At the DD-RSH-CAM level, In incorporated on the W sublattice (InW) in tungstenite (WS<sub>2</sub>) (space group P6<sub>3</sub>/mmc, hexagonal) (remark: further charges may be stable) shows a transition level ε(0/−1) measured from the VBM of 0.48 eV and a transition level ε(0/−1) measured down from the CBM of 1.14 eV.

According to DD-RSH-CAM, Ni incorporated on the Te sublattice (NiTe) in TeO<sub>3</sub> (space group R-3c, rhombohedral) has a transition level ε(+3/+2) measured from the VBM of 1.11 eV, a transition level ε(+3/+2) measured down from the CBM of 2.96 eV, a transition level ε(+2/−1) measured from the VBM of 2.50 eV, a transition level ε(+2/−1) measured down from the CBM of 1.57 eV, a transition level ε(−3/−4) measured from the VBM of 3.71 eV and a transition level ε(−3/−4) measured down from the CBM of 0.35 eV.

At the r2SCAN with HSE06 band edges level, K incorporated on the Ba sublattice (KBa) in Ba<sub>2</sub>MgC<sub>6</sub>O<sub>6</sub>N<sub>6</sub> (space group R-3, rhombohedral) (remark: further charges may be stable) shows a transition level ε(0/−1) measured from the VBM of 1.25 eV and a transition level ε(0/−1) measured down from the CBM of 4.44 eV.

According to DFT-HSE06, Sb incorporated on the Ge sublattice (SbGe) in TiGeO<sub>4</sub> (space group Cmmm, orthorhombic) (remark: further charges may be stable) has a transition level ε(+1/0) measured from the VBM of 2.90 eV and a transition level ε(+1/0) measured down from the CBM of 0.00 eV.

At the DFT-HSE06 level, a H interstitial defect (H<sub>i</sub>) in AgZnGaTe<sub>3</sub> (space group Cm, monoclinic) shows a transition level ε(+1/−1) measured from the VBM of 0.62 eV and a transition level ε(+1/−1) measured down from the CBM of 0.36 eV.

According to r2SCAN with HSE06 band edges, O-site C in CdSO4·H2O (space group P21/c, no. 14) (site 4e at 0.11 0.74 0.61) has a transition level ε(−1/−2) measured from the VBM of 4.49 eV and a transition level ε(−1/−2) measured down from the CBM of 1.13 eV.

According to r2SCAN with HSE06 band edges, Zn on Cu's site in CuZn2InSe4 (space group I-42m) has a transition level ε(+1/0) measured from the VBM of 1.42 eV and a transition level ε(+1/0) measured down from the CBM of 0.01 eV.

At the DFT-r2SCAN level, the O–vacancy complex (OAs–VAs) in zinc blende GaAs (remark: the host may rearrange around O_As–v_As(0); O_As–v_As(-2) can rearrange into a lower defect; the host may rearrange around O_As–v_As(-2); O_As–v_As can rearrange into a lower defect) shows a transition level ε(0/−2) measured from the VBM of 0.93 eV.